Calculated properties

- W₂RuCo₂Si₄ (space group P3m1): GGA-PBEsol mean atomic volume 14.3 A^3/atom
- RhPdAs (space group P4/nmm), ε_[100] = +1.6%, uniaxial: GGA-PBEsol mean atomic volume 15.3 A^3/atom
- Ag₂AsOF₅ (space group Imm2): HSE06 hybrid DFT mean atomic volume 17.9 A^3/atom
- RbNaMoF₆ (space group P312): SevenNet-0 (machine-learned potential) mean atomic volume 19.7 A^3/atom